reaction MoCp2Cl2* → MoCpCl2* + (Cp)* on Mo(110) precovered with 1.7 (Cp) per nm², surface cell area 1.75 nm² / r2SCAN+rVV10//rev-vdW-DF2 (remark: the same calculation in rev-vdW-DF2 missed its lab check on clean surfaces' barriers; an adsorbed state may be short-lived; the path may rise further; only an estimate, as no saddle converged) / forward activation barrier from the adsorbed reactant 0.68 eV
diamond-cubic germanium (space group Fd-3m), complex of a substitutional In impurity and a substitutional C impurity, at the measured lattice, charge -1, atom: C with 3 Ge at 2.05 to 2.06 Å and 1 In at 2.27 Å, part of the defect / HSE06 ΔSCF on r2SCAN geometries (remark: such values missed their lab check; one k-point can split like atoms by about 0.3 eV) / C 1s BE shift referenced to the carbon-on-germanium defect with charge 0 -0.76 eV
GaN(10-10) (clean surface), surface Ga atom (bonded to 3 N, and to S of the adsorbate; 0.1 Å below the adsorbate-free surface's top heavy atom) beside intact adsorbed EtSH, areal coverage of 1.01 per square nanometer / r2SCAN on r2SCAN+rVV10 geometries (remark: at best metastable, as a reacted form is lower) / Bader atomic charge q(Ga) in the electronic ground state 1.53 e / Bader charge of Ga with the core hole (hole charge included) 1.82 e
clean Si(100)-p(2×2) with buckled dimers, band of the symmetric Hf-C stretch of CH bonded to two C and Hf (one mode per cell) at the reacting site after the step HfCp(NMe2)3 → Hf(C5H5)(NMe2)2* + NMe2*, cell area 1.2 nm² / rev-vdW-DF2 (remark: the product may have lower forms) / harmonic frequency ω 304 cm-1
formation of [Pt(C2H4NO2)(OH)3(H2O)] from [Pt(OH)4(H2O)2] and C2H5NO2 in aqueous solution with release of 2 H2O, ligand, in any protonation state: glycinate / r2SCAN-D4/SMD//B3LYP-D4 with 12 explicit outer waters (remark: not checked against measurements, and ωB97M-V/SMD's mean absolute error on binding constants is 2.5 log units) / log K at 25 °C 10.0
nickel disilicide (NiSi2) (space group Fm-3m), Ge_i migration / r2SCAN / Bader charge on Ge at the saddle point -0.37 e / magnetic moment of Ge at the transition state 0 μ_B / transition-state relaxation volume 23.7 Å^3 / shortest Ge–Si separation in the transition-state geometry 2.24 Å / shortest Ge–Ni separation in the transition-state geometry 2.33 Å
hydrolytic cleavage of the tantalum–oxygen bond of the Ta2O5 model compound TaO(OH)2-OTaO(OH)2 by H2O in an aqueous medium, 2 extra explicit H2O, pure water, hydrolysis reaction / LC-ωPBE-D3(BJ)/SMD//B3LYP-D4 (remark: this method missed its lab check; rough, as its top isn't a saddle; the metal has fewer neighbors than in many solids, so may react far more easily than its film; the metal may hold too few waters; ωB97M-V's barriers on metals are below measured ones; forms with a further bridge, which can be much lower, were left out) / Gibbs free energy barrier at 25 °C (largest rise from the reactants or any preceding minimum) 54.0 kJ/mol / log₁₀(k_TST/s⁻¹) per bond (pure H₂O, 25 °C) 3.3
zincblende zinc telluride, complex of an interstitial H atom and substitutional Al on the Zn site, most stable geometry for each charge state / HSE06 (remark: the pair may not be bound; not checked against measurements) / (+2/0) CTL above the VBM 0.49 eV / rate of change with pressure of E_T − E_V for the (+2/0) level -75 meV/GPa / pressure coefficient of the depth of the (+2/0) charge transition level below the conduction band edge 184 meV/GPa
amorphous In-Ga-Zn-O (In:Ga:Zn = 3:1:2), In atom (bonded to 5 O and 1 H; to 6 O without the defect; 1.90 Å from the defect) at an O vacancy with one H 3.6 Å away (charge -1; as H on metal; the missing O was bonded to 3 In and 1 Ga; the metals nearest to the vacant site are Zn at 1.5 Å, Ga at 1.6 Å, In at 2.5 Å, Zn at 2.8 Å and Zn at 3.5 Å) / LAK on r2SCAN geometries (remark: such values missed their lab check, which had only other elements; a learned potential made the glass; it may ionize in a larger cell; metals trap two of the electrons, and in HSE06 such forms are almost never as stable as charge +1) / indium-115 quadrupolar coupling C_Q 256 MHz
third saddle point along the reaction path for Sn–O bond rupture by HF in water-solvated Sn(OH)3-OSn(OH)3 (cluster model for SnO2), 6 further explicit waters, etchant at 1 mol/L, a path on which the metal first binds the new group; at this point: Sn-O breaks / B3LYP-D4/C-PCM (remark: the vibrations don't confirm a saddle) / Sn(central)–O(leaving) bond length 3.367 Å / imaginary frequency (absolute value) 27 cm-1
hydroxylated α-cristobalite SiO2(101) (single silanols, 4.9 OH/nm²), band of the O-C stretch of CH bonded to two C and O (mixed with the rock of CH3 bonded to C; the higher in wavenumber of 2 such; one mode per cell) at the reacting site after the step O-SiMe3* + [AlMe2(OiPr)]2 → O-Al2Me3(OiPr)2* + SiMe4 (earlier: SiMe3(NMe2) binds at O-H and loses NMe2 as HNMe2), cell area 1.6 nm² / r2SCAN+rVV10 (remark: the product may have lower forms) / mean bond distance of the stretching bonds 1.450 Å / interatomic force constant along the bond axis, from the Cartesian Hessian 15.0 eV/Å² / contribution of the assigned motion to the band 46 %
a-In-Ga-O (cation ratio In:Ga = 1:2), O atom (of a hydroxyl; neighbours In at 2.13 Å (which has 6 O), In at 2.17 Å (6 O); H at 0.980 Å; 0.98 Å from the defect) at interstitial H (charge +1; as a hydroxyl; nearest metals Ga at 2.4 Å, In at 2.5 Å, Ga at 2.6 Å, In at 2.7 Å and Ga at 2.8 Å), broadened by 1 eV, energy scale aligned to the experimental peak of ZnO / LAK with a full core hole on r2SCAN geometries (remark: not checked against measurements; a learned potential made the glass) / peak absorption cross section at the oxygen K edge (1st peak out of 2) 1.21 Mb / O K-edge absorption cross section at the 2nd of 2 peaks 1.20 Mb
bare Cu(100), reacted SiCl4 (split into Cl3Si (on Cu) and Cl (on Cu)), coverage 0.99 per nm² / r2SCAN on r2SCAN+rVV10 geometries (remark: other products may be lower) / surface work function in the presence of the adsorbate 4.92 eV
diamond (carbon), substitutional Ni impurity, charge -2, spin 1, about C3v symmetry, nucleus: Ni with 4 C at 1.77 to 1.78 Å, part of the defect and with the most spin / HSE06 (remark: transition-metal guests' couplings missed their lab check; much of the isotropic part may be the PAW potential's error; the orbital term is left out, and may be large) / ⁶¹Ni principal hyperfine coupling constant of smallest magnitude -0.42 MHz / intermediate-magnitude principal value of the ⁶¹Ni hyperfine tensor -0.42 MHz / ⁶¹Ni A-tensor principal value of greatest magnitude 77.3 MHz / core-polarisation contribution to a_iso(⁶¹Ni) 44.5 MHz
F⁻ attack with NH4⁺ on the Ge-Ge bond of GeH(OH)2-GeH3 in aqueous solution (germanium cluster model), adduct-free direct pathway, 1 M etchant as a preformed complex, 3 added explicit waters / PBE0-D3(BJ)/SMD//B3LYP-D4 (remark: this method missed its lab check; the change with temperature is unreliable; ωB97M-V's barriers for Ge and SiGe are far above those from measured etch rates) / per-bond log10 TST rate (rate in s⁻¹) for 1 M preassociated etchant at T = 80 °C -6.4
Ru(acac)2(CO)2* → Ru(acac)(CO)2* + acac* on Ru(10-15) with 8.9 H nm⁻² preadsorbed, 1.69 nm² cell, acac: acetylacetonate / harmonic transition-state theory on RPBE//rev-vdW-DF2 (remark: the barrier may be too high, as the path starts above the reactants' lowest state; DFT didn't follow the whole path; may be too fast, as any rise to the separated fragments isn't counted; the reactant is unbound in this method, so this means little) / log10 of the forward rate constant in s⁻¹ at 200 °C 0.8 / log10 of the forward rate constant in s⁻¹ at 300 °C 2.9 / log10 of the forward rate constant in s⁻¹ at 400 °C 4.3
amorphous In-Ga-Zn-O (In:Ga:Zn = 3:1:1), O atom (neighbours In at 2.12 Å (which has 5 O), In at 2.21 Å (4 O), In at 2.23 Å (6 O), In at 2.24 Å (6 O); 2.43 Å from the defect) at an O vacancy with one H 3.0 Å away (charge 0; as H on metal; the missing O was bonded to 2 In, 1 Ga and 1 Zn; the metals nearest to the vacant site are In at 2.0 Å, In at 2.1 Å, In at 2.5 Å, Zn at 2.6 Å and Ga at 3.2 Å) / LAK on r2SCAN geometries (remark: not checked against measurements; a learned potential made the glass; this form is never the stable one in HSE06) / A_iso(¹⁷O) -62.3 MHz / ¹⁷O HFC tensor principal value of least magnitude -49.4 MHz / intermediate-magnitude principal component of the oxygen-17 hyperfine interaction -49.6 MHz / ¹⁷O hyperfine coupling A_zz (largest-magnitude principal value) -87.9 MHz
ordered Sc0.125Al0.875N (space group Cm), substitutional Cd on the Al site, ordered alloy, Wyckoff position 2a, coordinated by 4 N at an average distance of 1.91 Å / r2SCAN with HSE06 band edges (remark: this method missed its lab check on levels) / ZPL energy for electron capture by the 0 charge state 4.15 eV / relaxation energy E_rel (electron capture, initial charge 0) 0.47 eV / average vibrational quantum for electron capture by a centre of charge 0 76 meV / Huang–Rhys factor (lower bound) for electron capture in the 0 charge state 6.2 / classical CC-diagram barrier to nonradiative electron trapping by a defect of charge 0 7.23 eV / full width at half maximum of the emission band at 300 K for electron capture at charge 0 0.47 eV
amorphous InGaZnO4 generated with a cooling rate of 3 K/ps, In atom (neighbours O at 2.05, 2.08, 2.09, 2.26 and 2.45 Å; nearest metal Zn at 2.92 Å; 6.3 Å from the defect) at an O vacancy holding one H (charge 0; as H on metal; the missing O was bonded to 2 In and 1 Ga; nearest metals Ga at 1.7 Å, In at 2.0 Å, In at 2.4 Å, Ga at 3.3 Å and Zn at 3.4 Å) / HSE06 on r2SCAN geometries (remark: not checked against measurements; a learned potential made the glass; it may ionize in a larger cell; this method's Ga and In couplings were 30 to 70% too small in two measured radicals; the isotropic part lacks core polarization; this form is never the stable one in HSE06) / ¹¹⁵In isotropic hyperfine coupling constant 248 MHz / smallest-magnitude eigenvalue of the In-115 hyperfine matrix 243 MHz / middle eigenvalue of the In-115 hyperfine matrix (ordered by magnitude) 243 MHz / principal ¹¹⁵In hyperfine coupling constant of greatest magnitude 257 MHz
ferroelectric Pca2_1 HfO2(001) film sandwiched between Mo(110) electrodes under short-circuit conditions, 8 cation planes thick, bcc Mo strained to fit the film, abrupt single-domain model, polarization counted from cubic fluorite, with 1/2 O added for each outermost cation at its top interface, polarized toward the top interface / LDA on r2SCAN+rVV10 geometries (remark: not checked against measurements; includes any change in the interface's reconstruction) / relative formation energy ΔE_f (stoichiometric interface as zero, O2 reservoir at 0 K, uncorrected) -4.53 eV per O added
corundum (aluminum(III) oxide), complex of substitutional Cl on the O site and substitutional C on the O site, charge 0, spin 1/2, about C1 symmetry, nucleus: Al with 5 O at 1.84 to 2.22 Å and 1 C at 1.97 Å, 1.97 Å from the atom with the most spin / PBEsol on HSE06 geometries / ²⁷Al C_Q -11.8 MHz / integrated spin magnetization in the atom's Voronoi volume 0.020 electrons
sublimation 1/3 Cu3(C5BrF6N2)3(s) → CuBrC5F6N2(g) (C5BrF6N2 has SMILES FC(F)(F)c1n[n-]c(C(F)(F)F)c1Br), molecular crystal, SG P21/c, 8 f.u./primitive cell, disordered structure treated as ordered / r2SCAN-D4//rev-vdW-DF2 (remark: the same calculation in rev-vdW-DF2 missed its lab check on differences between like compounds) / sublimation energy at 0 K without ZPE 320.5 kJ/mol / ΔH_subl at 298 K (est., static energy less 2RT) 315.6 kJ/mol
rhombohedral perovskite lanthanum aluminium oxide, complex of substitutional Sr on the La site and substitutional Hf on the Al site, most stable geometry for each charge state / DD-r2SCAN (remark: rough, as the host's stress is far from linear; not checked against measurements) / lowest principal value of the force dipole tensor at defect charge q = 0 (positive when it dilates the crystal) 19.3 eV / second-largest principal component of the elastic dipole tensor for charge state 0 (positive if the defect expands the lattice) 20.4 eV / highest principal component of the elastic dipole tensor, P_max (charge state 0, positive for expansion of the host) 21.4 eV
tetragonal strontium titanium trioxide (space group I4/mcm), substitutional W on the Ti site, total magnetic moment 0 μB for q = +2 and 1 μB for q = +1 / DD-r2SCAN (remark: depends on the cell's size; may include a distortion of the host itself; such barriers missed their lab check, and real ones can be far lower) / hole capture barrier E_b (classical, CCD, initial charge state q = +1) 1.77 eV